DFT results

## WNb$_{4}$ (No. 12)
MACE-MPA-0 (machine-learned potential) results
volume: 17.8 Å³ per atom